DFT results

InGaZnO4 in the amorphous state, Zn atom (bonded to 4 O; 2.89 Å from the defect) at an O vacancy (charge 0; the missing O was bonded to 2 In and 1 Zn; nearest metals In at 1.8 Å, In at 1.8 Å, Zn at 2.9 Å, Zn at 3.4 Å and Ga at 3.6 Å) by r2SCAN meta-GGA (remark: such values missed their lab check; a learned potential made the glass) => quadrupole coupling C_Q of ⁶⁷Zn -18.3 MHz, field-gradient asymmetry η 0.42